Simulation summary

When a neutral Si vacancy (next to 3 Hf, 1 Si and 5 Ta) in Hf2Ta3Si4 in P21/c (36-atom cell) is calculated with hybrid DFT (HSE06), the DOS near EF (about ±0.4 eV) is 0.229 states/eV per atom.
When TaTiSi in P4/mbm is calculated with BEEF-vdW, the DOS near EF (about ±0.4 eV) is 0.634 states/eV per atom.
We ran DFT (PBEsol) on a neutral Mg vacancy in MgSc2Ge2 in P4/mbm (30-atom cell, from the pure elements) and found that its defect formation energy is 1.9 eV.
When a CrMnNb2(110) slab in #225 (d_slab = 10.8 Å) is calculated with DFT (r2SCAN), the DOS near EF (about ±0.2 eV) is 0.672 states/eV per atom, the spin polarization ratio near the Fermi energy is -38.20 % and the max. atomic spin moment ms is 3.184 μB.
When a GeS2SiY4(100) slab in #119 (d_slab = 11.3 Å) is calculated with r²SCAN+SOC, the calculated bandgap is 0.0 eV.
When the neutral point defect V_Se in BrCoSe in #59 (24-atom simulation cell) is calculated with DFT (LDA), the DOS near EF (about ±0.4 eV) is 0.906 states/eV per atom, the spin polarization ratio near the Fermi energy is -6.92 %, the cell spin magnetic moment is 2.257 μB and the max. atomic spin moment ms is 1.369 μB.
When Zn substituting for Cu in Hf4PdCu in Cmmm (1 in 6) is calculated with DFT (PBEsol), the ΔE_sub is -0.2 eV.
When a Mo3V(110) slab in #225 (d_slab = 8.7 Å) is calculated with hybrid DFT (HSE06) (remark: doubtful), the DOS near EF (about ±0.2 eV) is 0.557 states/eV per atom.
We ran DFT (r2SCAN) on BaGe2Mn2 in #139 and found that its total magnetic moment per atom is 1.2 μB/atom.
We ran hybrid DFT (HSE06) on AsBr2Mg2SbTe4 in #8 and found that its calculated bandgap is 1.6 eV.
When FMnO3Sr2 in #129 is calculated with MS-B86bl (remark: not the ground state), the DOS near EF (about ±0.4 eV) is 0.134 states/eV per atom, the spin polarization ratio near the Fermi energy is 99.99 % and the max. atomic spin moment ms is 3.577 μB.
When Ga2Mg6Pt in #189 is calculated with DFT (LDA) (remark: doubtful), the DOS near EF (about ±0.2 eV) is 0.342 states/eV per atom.
We ran PET-OMat-S (machine-learned potential) on MoWPd4 in Pmmn and found that its θD from the mean sound velocity is 354.0 K.
We ran DFT (r2SCAN) on ferric orthophosphate in #2 and found that its lattice constant a is 5.268 angstrom, its lattice parameter b is 5.319 angstrom and its c-axis lattice parameter is 6.337 angstrom.
When a neutral Al vacancy (site 1 of 2) in GaAl3Sb4 in Pmm2 (32-atom cell, from the pure elements) is calculated with PBEsol+D3(BJ) (remark: doubtful: it includes the strain energy of another functional's geometry), the defect formation energy is 2.8 eV.
When a 2D sheet of S6TiZr2 is calculated with DFT (PBEsol), the calculated maximum bandgap in the neighbourhood of the Fermi energy is 0.544 eV and the calculated HOMO-LUMO gap is 0.544 eV.